FeCoNi [I4mm, tetragonal] | SevenNet-0 (machine-learned potential) (remark: doubtful: it relaxed to a cell whose proportions differ from the given one's by over 8%) | volume per atom: 10.9 Å3/atom
Zn3PbTe4 [P6_3mc, hexagonal] | LDA (remark: doubtful: it includes the strain energy of another functional's geometry) | E_f: -0.13 eV/atom
CSi5 [P3m1] | GGA-PBE | density: 2.488 g/cc | mean nearest-neighbour (NN) spacing: 2.138 Å | a-axis lattice constant: 3.609 Å | length of lattice vector c: 9.019 Å | mean distance between the carbon site and the 4 closest atoms: 2.098 Å
Pb3GeTe4 [P4/mmm, tetragonal] | LAK | volume per atom: 35.6 Å3/atom